Calculated properties

| Compound | System | Theory | Remark | Segregation energy from a substitutional site in bulk NiSi2 (negative if bound) [eV] |
|---|---|---|---|---|
| substitutional P on the Si sublattice at the Σ5 (210)/[001] STGB in fluorite NiSi$_{2}$ | replacing silicon 1.0 Å from the grain-boundary plane, one solute atom for every 1.30 nm² | r2SCAN | not checked against measurements | -0.66 |
| S substituting for Ni at the coincidence interface of Si-terminated NiSi2(111) with Ti-terminated TiN(111) | substitutional at the Ni site under greatest compression, 0.88 nm² per solute, 7:12 supercell matching, rotation 10.9°, in-plane strain in TiN of -2.8% and -2.8% | r2SCAN | not checked against measurements; an idealized interface, with no sites tried inside the TiN; the solute relaxes over 1 Å off that site | -2.03 |
| S substituting for Ni at the metastable form of the coincidence interface of Si-terminated NiSi2(111) with O-terminated α-quartz SiO2(0001) | solute on an Ni site 0.9 Å from the interface, one per 0.88 nm², 7:4 cell match, 19.1° rotation, SiO$_{2}$ strain 2.4% and 2.4% | r2SCAN | not checked against measurements; an idealized interface, with no sites tried inside the SiO2; the partner has distorted; the clean interface may be only metastable; the solute relaxes over 1 Å off that site | -2.54 |